Computed values

At the r2SCAN+SOC level, the Y2CuGa(110) surface (Fm-3m) (t_film = 4.9 Å) shows a DOS near E_F (about ±0.2 eV) of 0.825 states/eV per atom.

At the r²SCAN level, a (110) slab of Ta3Ag2 (thickness t ≈ 7 Å) shows a DOS near E_F (about ±0.2 eV) of 0.649 states/eV per atom.

According to GGA-PBEsol, the (100) surface of La2Rh2Bi (P4/mbm) (7.7 Å film) (remark: doubtful) has a DOS near E_F (about ±0.2 eV) of 0.419 states/eV per atom.

At the r2SCAN+SOC level, the RhCu3(100) surface (I4/mmm) (t_film = 3.7 Å) shows a DOS near E_F (about ±0.2 eV) of 0.740 states/eV per atom.

According to GGA-PBEsol, TiCo2Si (Fm-3m) has a DOS near E_F (about ±0.2 eV) of 0.456 states/eV per atom, a ⟨v_F⟩ of 2.469 10⁵ m/s, a spin polarisation of the electronic states near the Fermi level of 18.08 % and a maximum site-projected spin moment of 0.987 μB.

At the r2SCAN+SOC level, the Mg2La2Sb2N(001) surface (I4/mmm) (t_film = 8.0 Å) shows a DOS near E_F (about ±0.2 eV) of 0.323 states/eV per atom.

According to GGA-PBEsol, a (110) slab of YMnAu4 (ca. 8 Å thick, outermost gold exchanged for copper) (remark: doubtful) has a DOS near E_F (about ±0.2 eV) of 0.588 states/eV per atom and a spin polarisation of the electronic states near the Fermi level of -8.31 %.

According to r2SCAN+SOC, the Ca2PtP(010) surface (Amm2) (t_film = 4.3 Å) has a DOS near E_F (about ±0.2 eV) of 0.697 states/eV per atom.